formula	space group	case	functional	result
As2Se3	P21/c	sheet, 2 layers	PBE+D3(BJ)	cleavage energy Ecl 0.47 J/m^2
Mg2SnGeO6	Cm	-	mBJ	electron effective mass m* 0.43 m0